Computed values

crystal & symmetry & case & method & bulk modulus [GPa] \\
\hline
cubic Au3Pd & Pm-3m, #221 & at the lattice parameters of Au3Cu & GGA-PBEsol & 223 \\